PW91 run on ordered InGa₀.₅Al₀.₅O₃ (space group #146), +3% equibiaxial strain in (0001) finished: calculated band gap = 1.76 eV